titanite-type AlCaSiO₄F was studied in HSE, where its average bond length from Si to its 4 closest atoms equals 1.636 Å. Within r²SCAN, Ag₂SiS₃ (P2₁/c, monoclinic) is found to have an average bond length from Si to its 4 closest atoms of 2.137 Å. Ti₂SiO₆ (Cc, monoclinic) was studied in GGA-PBEsol, where its average bond length from Si to its 4 closest atoms equals 1.633 Å and its average bond length from Ti to its 4 closest atoms equals 1.806 Å. Within r²SCAN, Al₂Ni₄Si₅Ge (P1, triclinic) is found to have an average bond length from Si to its 4 closest atoms of 2.392 Å. Zn4SnSiGe2P8 (Cm) was studied in r²SCAN, where its average bond length from Si to its 4 closest atoms equals 2.321 Å and its average bond length from Sn to its 4 closest atoms equals 2.517 Å. Ge₄Si (C2/m, monoclinic) was studied in r²SCAN, where its average bond length from Si to its 4 closest atoms equals 2.398 Å. Ga₈SiGe₃O₄ (C2, monoclinic) was studied in r²SCAN, where its average bond length from Si to its 4 closest atoms equals 2.373 Å and its average bond length from Ge to its 4 closest atoms equals 2.401 Å. Within HSE, SiCN₂ (Pmn2₁, orthorhombic) is found to have an average bond length from Si to its 4 closest atoms of 1.745 Å.